r2SCAN+rVV10 gives the reaction Hf(OiPr)4 → Hf(OiPr)3* + OiPr* (Hf(OiPr)4 = tetraisopropoxohafnium) on amorphous HfO<sub>2</sub> film surface with an areal OH density of 6.7/nm² (cell footprint 2.39 nm²) (remark: not checked against measurements; one patch of a glass that a learned potential made; other bonds change too) a reaction energy (from the separated reactants to the adsorbed products) of -2.81 eV.